{"compound": "tetragonal ZnPt10OsNi4", "space_group": "P4/mmm, #123", "method": "r2SCAN meta-GGA", "volume [Å^3/atom]": 14.0}
{"compound": "NaCdInI3Br", "space_group": "Pnma", "method": "r2SCAN meta-GGA", "volume [Å^3/atom]": 35.2}
{"compound": "monoclinic RuNiTe4", "space_group": "P21/c, #14", "method": "r2SCAN+rVV10", "volume [Å^3/atom]": 22.4}
{"compound": "tetragonal In3NaP2Te2", "space_group": "P-4m2, #115", "method": "r2SCAN meta-GGA", "volume [Å^3/atom]": 31.4}